{"compound": "AlI3 on Al-terminated Al3Ta(110) with 17.2 preadsorbed Al atoms per nm²", "system": "1.4 nm² cell", "method": "RPBE//rev-vdW-DF2", "remark": "the same calculation in rev-vdW-DF2 missed its lab check on clean surfaces", "surface binding energy of the adsorbate, E_b (negative if bound) [eV]": -0.50, "adsorption energy difference from the bare surface (positive if weaker) [eV]": 1.08}
{"compound": "Al(CH3)I2 on Al/Cu-terminated η2-CuAl(001) (axis setting b < c < a)", "method": "RPBE//rev-vdW-DF2", "remark": "the same calculation in rev-vdW-DF2 missed its lab check", "surface binding energy of the adsorbate, E_b (negative if bound) [eV]": -1.29, "formation energy relative to Al(s), CH4(g), HI(g) and H2(g) [eV]": -2.52}
{"compound": "SiH3N(CH3)2 adsorbed on Si-terminated NbSi2(10-12) precovered with 6.5 Br per nm²", "system": "1.53 nm² cell", "method": "rev-vdW-DF2", "remark": "this method missed its lab check on clean surfaces; the surface itself rearranges", "surface binding energy of the adsorbate, E_b (negative if bound) [eV]": -0.41}
{"compound": "O2 adsorbed on α-cristobalite SiO2(101) with 4.9 OCH3 per nm²", "system": "coverage 0.61 per nm², intact", "method": "ωB97M-V//r²SCAN+rVV10", "remark": "not checked against measurements; at best metastable, as a reacted form is lower in r2SCAN+rVV10", "adsorption energy, negative when adsorption is favourable [eV]": -0.12}